DFT results

Calculations on Ti5P3 (P63/mcm) with r2SCAN (remark: the magnetic order is undecided) yield a magnetic moment of 0.13 μB per atom.
With r2SCAN, we obtain for a Ti3GeC2(0001) slab (P63/mmc) (remark: on the Ti side of (0001), nearest to Ti) a transition-state (TS) energy for H2 splitting at the r2SCAN level of 0.12 eV.
Calculations on Ca2Au15Sn2 (R-3m) with r2SCAN yield a density ρ of 14.14 g/cm^3, a formation energy ΔEcp relative to the most competing phases of 35 meV atom⁻¹, a cohesive energy Ec of 3.54 eV atom⁻¹ and a N(EF) of 0.33 per eV per atom.
Calculations on GdNiGe (Pnma) with r2SCAN yield a shear elastic modulus of 58 GPa and an elastic modulus of 147 GPa.
With r2SCAN, we obtain for ScNiIn (P-62m) a shear elastic modulus of 40 GPa and an elastic modulus of 107 GPa.
Calculations on MnGaSi (P4/nmm) with r2SCAN yield a magnetic moment of 0.75 μB per atom.
Calculations on Ag3AsSe4 (Pmn21) with evGW0 yield a calculated band gap Eg of 0.98 eV.
Calculations on Ti3TaIn2 (P4/mmm) with r2SCAN yield a magnetic moment of 0.00 μB per atom.
Calculations on LuInO3 (Ibca) with r²SCAN+rVV10 yield a formation energy of -2.88 eV atom⁻¹.
Calculations on a LaAu2In3(31-2) slab (C2/m) with r2SCAN yield an electron work function of 3.85 eV.
With r2SCAN, we obtain for the (111) surface of W7Mo24Ge (Fm-3m) a surface energy σ of 3.22 J/m².
Calculations on a MgInF5(010) slab (C2/c) with r2SCAN yield a surface energy σ of 0.48 J/m².
With the study of adsorption in HSE06+D4 (starting from r²SCAN's structures), we obtain for a hcp elemental ruthenium(0001) slab (P63/mmc) an E_ads of CO (HSE06+D4) of -2.25 eV.
With r²SCAN+rVV10, we obtain for Hf5NiPb3 (P63/mcm) a shear elastic modulus of 61 GPa and an elastic modulus of 157 GPa.
Calculations on YBiO4 (P2/c) with the study of doping limits (r²SCAN, against HSE06's band edges) yield a p-type doping limit above the VBM of 1.22 eV and an n-type pinning energy below the CBM of -0.25 eV.
With DD-r²SCANH with spin-orbit coupling, we obtain for half-Heusler TiPdSn a difference between the lowest direct and fundamental band gaps (E_dir − Eg) in DD-r2SCANH of 0.79 eV.
Calculations on Ba2In (Pnma) with r2SCAN yield a density ρ of 4.83 g/cm^3, a formation energy ΔEcp relative to the most competing phases of 10 meV atom⁻¹, a cohesive energy Ec of 2.59 eV atom⁻¹ and a N(EF) of 1.27 per eV per atom.
Calculations on KZnInSe3 (Cmcm) with HSE06 yield a calculated band gap Eg of 1.75 eV.
With r2SCAN, we obtain for the (101) surface of MoMnAs2 (P21/m) (remark: on (101), with the saddle 0.01 eV below the gas) a dissociative adsorption barrier of gas-phase H2O (r2SCAN) of 0.00 eV.
With r²SCAN+rVV10, we obtain for Na2SrI4 (Cmmm) a density ρ of 3.97 g/cm^3, a formation energy ΔEcp relative to the most competing phases of 13 meV atom⁻¹ and a cohesive energy Ec of 3.09 eV atom⁻¹.
Calculations on Nd(OH)2Br (P21/m) with HSE06 (remark: 4f levels left out) yield a calculated direct gap Eg^dir of 5.43 eV and a calculated band gap with SOC of 5.29 eV.
With r2SCAN, we obtain for MnV2O4 (I41/amd) a formation energy of -2.47 eV atom⁻¹.
Calculations on a CsCl-type LuCd(211) slab (Pm-3m) with r2SCAN yield an electron work function of 3.50 eV.
Calculations on Mn4Fe3Al (C2/m) with r2SCAN yield a largest local moment of 3.40 μ_B, a μ_0M_s of 0.00 T and a Fermi-level spin polarization magnitude of 0.00 %.